underdense amorphous InGaZnO4 of density 5.24 g/cm³, O atom (bonded to 3 In; 3.76 Å from the defect) at an O vacancy (charge +2; the missing O was bonded to 2 In and 1 Zn; nearest metals In at 2.0 Å, In at 2.1 Å, Zn at 2.3 Å, Ga at 3.1 Å and Zn at 3.2 Å) by HSE06 on r2SCAN geometries (remark: such values missed their lab check; a learned potential made the glass; includes a lasting rearrangement of the glass) → oxygen-17 quadrupolar coupling C_Q 4.18 MHz